Simulation summary

When KLa2CuTe6 [C2/c] is calculated with r2SCAN+rVV10, the crystallographic density D$_x$ is 5.65 g cm⁻³, the decomposition energy ΔE$_d$ (compound minus competing phases) is 43 meV atom⁻¹ and the energy of cohesion is 4.04 eV atom⁻¹.
We ran DFT-r2SCAN on ordered Mn$_2$Sb$_{0.5}$As$_{0.5}$ [P4mm, tetragonal] and found that its enthalpy of formation is -0.2 eV atom⁻¹.
We ran r2SCAN+rVV10 on Mg2HgZnPo4 [I-42m] and found that its calculated band-gap energy is 0.3 eV.
When δ-AlO$_2$H [Pmn2$_1$, orthorhombic] is calculated with DFT-HSE06, the calculated direct gap E$_g$^dir is 7.90 eV.
We ran evGW0 from PBE on AlNaS$_2$ [R-3m, rhombohedral] and found that its minimum direct band gap (evGW0) is 4.84 eV.
When ordered K$_{0.5}$Na$_{0.5}$CrTe$_2$ [Imma, orthorhombic] is calculated with DFT-r2SCAN, the magnetization M is 0.8 μB per atom.
When Sr2(BH4)3Br [Cmcm] is calculated with DFT-r2SCAN, the magnetization M is 0.0 μB per atom.
When BeCoLiH$_6$ [F-43m, cubic] is calculated with DFT-r2SCAN, the crystallographic density D$_x$ is 2.62 g cm⁻³ and the energy of cohesion is 2.75 eV atom⁻¹.
We ran HSEsol on BaCsBr$_3$ [P2$_1$/m, monoclinic] and found that its magnetization M is 0.0 μB per atom.
When VPb$_2$O$_3$F$_3$ [Cm, monoclinic] is calculated with DFT-r2SCAN, the cell volume per atom is 13 Å3/atom.
When ordered Ba$_{0.5}$Sr$_{0.5}$HgO$_2$ [C2/m, monoclinic] is calculated with r2SCAN+rVV10, the magnetization M is 0.0 μB per atom.
When HfFe4Sn [F-43m] is calculated with DFT-r2SCAN, the highest magnetic moment on any atom is 2.71 μ_B, the μ_0M_s is 1.25 T, the magnitude of the spin polarization at the Fermi level is 15 % and the lowest energy among non-FM spin configurations, referenced to FM is 51 meV per magnetic atom.
We ran r2SCAN+U on Ni2ScSbO6 [R3] and found that its cell volume per atom is 11 Å3/atom.
When CrFe$_3$O$_6$ [R32, rhombohedral] is calculated with DFT-HSE06, the cell volume per atom is 10 Å3/atom.
When KNiO2 [Pmmn] is calculated with r2SCAN+U, the crystallographic density D$_x$ is 3.85 g cm⁻³ and the decomposition energy ΔE$_d$ (compound minus competing phases) is 93 meV atom⁻¹.
We ran r2SCAN+U on MnCuF$_4$ [C2/m, monoclinic] and found that its enthalpy of formation is -2.4 eV atom⁻¹.
We ran DFT-PBE on AuRb$_3$Te$_2$ [R-3c, rhombohedral] and found that its magnetization M is 0.0 μB per atom.
We ran DFT-r2SCAN on KLi2AuO2 [Pnnm] and found that its cell volume per atom is 14 Å3/atom.
When KAgTe [P63/mmc] is calculated with DFT-PBE, the crystallographic density D$_x$ is 4.58 g cm⁻³, the decomposition energy ΔE$_d$ (compound minus competing phases) is -57 meV atom⁻¹ and the energy of cohesion is 2.60 eV atom⁻¹.
We ran r2SCAN+U on VCrO$_4$ [P4$_3$, tetragonal] and found that its crystallographic density D$_x$ is 4.62 g cm⁻³ and its decomposition energy ΔE$_d$ (compound minus competing phases) is 43 meV atom⁻¹.
We ran DFT-r2SCAN on Zr$_2$YbO$_5$ [Cmcm, orthorhombic] and found that its enthalpy of formation is -3.6 eV atom⁻¹.
We ran DFT-r2SCAN on Ti$_4$KCO$_4$ [R-3m, rhombohedral] and found that its cell volume per atom is 11 Å3/atom.
When IrTa$_2$B$_2$ [Pnnm, orthorhombic] (spin-paired calculation) is calculated with DFT-PBE, the enthalpy of formation is -0.7 eV atom⁻¹.
When Li4PrZnSb3 [R3m] is calculated with r2SCAN+rVV10, the cell volume per atom is 22 Å3/atom.